DFT results

CsYHgSe₃ [Cmcm, no. 63] was studied in DEVSIM, from AMSET on HSE06's bands, where its n-channel ION equals 431 μA/μm.

vacancy-ordered double perovskite Rb₂SnCl₆ was studied in DFT-r2SCAN, where its magnetization M equals 0.00 μB per atom.

Within DFT-r2SCAN, the (211) face of beta-FeSi₂ (spin-unpolarized) is found to have a surface energy per unit area of 2.19 J/m2.

Within DFT-r2SCAN, the (100) face of BaBi₂O₄ [C2/m, no. 12] is found to have an ionization potential (IP) of 4.98 eV.

Within DD-r2SCANH, K₃SmO₃ [Imma, no. 74] (remark: 4f levels left out) is found to have a difference between the lowest direct and fundamental band gaps (E_dir − Eg) in DD-r2SCANH of 0.00 eV.

Within DFT-HSE06, Cd₂ZnSe₂S [Imm2, no. 44] is found to have a computed Eg (direct) of 1.79 eV.

YCd₄ [I4/m, no. 87] was studied in r2SCAN+rVV10, where its magnetization M equals 0.00 μB per atom.

LuZn₃As₃ [P6₃/mmc, no. 194] (gap: HSE06, wavelength: 589, thickness: 500) was studied in DFT-r2SCAN, where its computed Kane energy EP of the lowest direct interband transition equals 0.29 eV.

Mg₂GeO₄ [Fd3̄m, no. 227] was studied in phonons at Γ and the response to a field (r2SCAN), where its low-frequency dielectric constant used as input to AMSET equals 8.0 and its effective polar optical phonon energy equals 86 meV.

The (31̄2̄1) face of TiNb₃O₆ [R3̄, no. 148] was studied in DFT-r2SCAN, where its surface energy per unit area equals 1.15 J/m2.

ZnTiNb2O8 [P2] was studied in the Bethe-Salpeter equation (on r2SCAN's bands), where its S1 exciton binding energy (BSE) equals 0.564 eV, its singlet–triplet energy gap ΔEST equals 18.5 meV, its oscillator strength f of the lowest-energy bright exciton, maximized over light polarization equals 1.1 per nm³, its total oscillator strength of the lowest bright exciton equals 0.38 per nm³, its energy of the first non-dark singlet exciton relative to the lowest singlet equals 0.000 meV and its energy of the first bright exciton relative to the lowest singlet exciton equals 146 meV.

Within r2SCAN+U, NaSrVF₆ [P2₁2₁2₁, no. 19] is found to have a shear modulus μ of 15 GPa and a Young's modulus of elasticity of 40 GPa.

Within DFT-r2SCAN, Ca2Ni2In [Cmmm] (remark: the magnetic order is undecided) is found to have a magnetization M of 0.04 μB per atom.

Within r2SCAN+U, NaTlO₂ [R3̄m, no. 166] (spin-unpolarized) is found to have a volume per atom of 13.4 Å³ per atom.

Al₂SiSe [I4̄2d, no. 122] was studied in Meep, on r2SCAN with the gap of HSE06, where its polarization extinction ratio (PER) of the wire grid at 193 nm equals 19.7 dB and its TM transmittance of the wire-grid polarizer at 193 nm equals 33 %.

The (211) face of Nb₃Si₂ [P4/mbm, no. 127] was studied in DFT-r2SCAN, where its surface energy per unit area equals 2.13 J/m2.

InV3O9 [C2/c] was studied in r2SCAN+U, where its bulk elastic modulus equals 33 GPa.

The (112̄4) face of VCrB₄ [P6/mmm, no. 191] was studied in DFT-r2SCAN, where its surface energy per unit area equals 2.46 J/m2.

The (320) face of Lu₂TiO₅ [Ama2, no. 40] was studied in DFT-r2SCAN, where its surface energy per unit area equals 1.05 J/m2.

SnTe2 [P-3m1] was studied in r2SCAN+rVV10, where its magnetization M equals 0.00 μB per atom.

shandite Rh3Sn2S2 [R-3m] was studied in r2SCAN+rVV10, where its ρ equals 8.26 g cm⁻³, its E_coh equals 4.94 eV atom⁻¹ and its electronic density of states at the Fermi level N(EF) equals 0.538 per eV per atom. Experiment gives it a density of 8.243 g/cm³ (trigonal, X-ray density).

Within DFT-r2SCAN, the (110) face of Ta₄GeB [P4/mcc, no. 124] is found to have a work function of 3.99 eV.

MgMnGa₄Se₈ [P4̄, no. 81] was studied in DFT-HSE06, where its computed energy gap equals 2.79 eV.

Within DFT-HSE06, Ra₂MnS₃ [Pnma, no. 62] is found to have a computed Eg (direct) of 2.96 eV and a bandgap calculated with spin–orbit coupling (SOC) of 2.96 eV.